DFT results

When an O atom (neighbours Ga at 1.78 Å (which has 4 O), Zn at 1.91 Å (4 O), Zn at 2.03 Å (3 O); 2.67 Å from the defect) at an O vacancy holding one H (charge -1; as H on metal; the missing O was bonded to 1 In, 1 Ga and 2 Zn; nearest metals Zn at 1.8 Å, In at 2.0 Å, Ga at 2.2 Å, Zn at 2.3 Å and In at 3.4 Å) in InGaZnO4 quenched into the amorphous state at 270 K ps⁻¹ is calculated with LAK ΔSCF on r2SCAN geometries (remark: not checked against measurements; a learned potential made the glass; it may ionize in a larger cell; metals trap two of the electrons, and in HSE06 such forms are almost never as stable as charge +1; includes a lasting rearrangement of the glass; without the cell's charged background, about 0.2 eV higher per unit of positive charge), the ΔBE(O 1s) relative to the O mean in the defect-free film is -0.25 eV.